{"formula": "clean anatase-TiO2(101) slab", "case": "surface Ti atom (bonded to 5 O, and to F of the adsorbate; 0.8 Å below the adsorbate-free surface's top heavy atom) beside intact adsorbed BF3, surface concentration Γ = 0.86 nm⁻²", "xc": "PBEsol ΔSCF on r2SCAN+rVV10 geometries", "remark": "its lab check passed, but had no case like this; its calibration, in a metal, may not carry over; less sure for a transition metal in a compound", "Ti 2p3/2 binding energy (referenced to the vacuum level of the adsorbate-free surface, calibrated to one measured line) [eV]": 463.19}
{"formula": "bare TiN(100) surface", "case": "surface Ti atom (bonded to 5 N, and to 2 C of the adsorbate; 0.3 Å above the adsorbate-free surface's top heavy atom) beside intact adsorbed RuCpEt(CO)2, surface concentration Γ = 0.86 nm⁻²", "xc": "RPBE ΔSCF on r2SCAN+rVV10 geometries", "remark": "its lab check passed, but had no case like this; its calibration, in a metal, may not carry over", "Ti 2p3/2 binding energy (referenced to the Fermi level, calibrated to one measured line) [eV]": 454.89}
{"formula": "pristine Ti(0001)", "case": "surface Ti atom (bonded to 9 Ti, and to Co of the adsorbate; level with the adsorbate-free surface's top heavy atom) beside the adsorbed product of the step CoCp(CO)2 → Co(C5H5)(CO)* + CO*, surface concentration Γ = 0.84 nm⁻²", "xc": "RPBE ΔSCF on r2SCAN+rVV10 geometries", "remark": "its lab check passed, but had no case like this; the product may have lower forms", "Ti 2p3/2 binding energy (referenced to the Fermi level, calibrated to one measured line) [eV]": 453.66, "binding energy offset of the titanium 2p3/2 photoemission peak from the substrate's own peak [eV]": -0.08}
{"formula": "clean (001)-oriented C54 TiSi2 surface", "case": "surface Ti atom (bonded to 8 Si, and to Cl and Mo of the adsorbate; level with the adsorbate-free surface's top heavy atom; one of 2 alike) beside reacted MoCl5 (split into Cl3Mo (on Si and Ti) and 2 × Cl (on Ti)), surface concentration Γ = 0.64 nm⁻²", "xc": "RPBE ΔSCF on r2SCAN+rVV10 geometries", "remark": "its lab check passed, but had no case like this; the thin slab distorts; the surface is metastable, as it has a lower form; may be in another magnetic state; its calibration, in a metal, may not carry over; other products may be lower; may include a change of magnetic state", "Ti 2p3/2 binding energy (referenced to the Fermi level, calibrated to one measured line) [eV]": 453.88}
{"formula": "bare Pt(111)", "case": "Ti atom (in C6H18N3Ti; bonded to 3 N, and to 3 Pt of the surface) of the adsorbed product of the step Ti(NMe2)4 → Ti(NMe2)3* + NMe2*, coverage 0.94 per nm²", "xc": "RPBE ΔSCF on r2SCAN+rVV10 geometries", "remark": "its lab check passed, but had no case like this; the program warned about the relaxation's electronic state; its calibration, in a metal, may not carry over; the product may have lower forms; less sure for a transition metal in a compound", "Ti 2p3/2 binding energy (referenced to the Fermi level, calibrated to one measured line) [eV]": 454.92}
{"formula": "amorphous InGaZnO4 with 6.9 OH per nm²", "case": "Ti atom (in C4H13N2OTi; bonded to O and 2 N, and to 2 O of the surface) of the adsorbed product of the step O-Ti(NMe2)3* + H2O → O-Ti(NMe2)2(OH)* + HNMe2 (earlier: Ti(NMe2)4 binds at O-H and loses NMe2 as HNMe2), coverage 0.86 per nm²", "xc": "HSE06 ΔSCF on r2SCAN+rVV10 geometries", "remark": "its lab check passed, but had no case like this; one small patch, and a learned potential made the glass; the surface is metastable, as it has a lower form; its calibration, in a metal, may not carry over; the product may have lower forms; less sure for a transition metal in a compound", "Ti 2p3/2 binding energy (referenced to the vacuum level of the adsorbate-free surface, calibrated to one measured line) [eV]": 461.60}
{"formula": "Ge(100)-2×1 surface saturated with H–Ge–Ge–SH dimers, all oriented the same way within a row", "case": "Ti atom (in Cl3Ti; bonded to 3 Cl, and to S of the surface) of the adsorbed product of the step S-H* + TiCl4 → S-TiCl3* + HCl, surface concentration Γ = 0.78 nm⁻²", "xc": "r2SCAN ΔSCF on r2SCAN+rVV10 geometries", "remark": "its lab check passed, but had no case like this; its calibration, in a metal, may not carry over; the product may have lower forms; less sure, as electrons probably drifted into a level that the hole pulls down; less sure for a transition metal in a compound", "Ti 2p3/2 binding energy (referenced to the vacuum level of the adsorbate-free surface, calibrated to one measured line) [eV]": 461.87}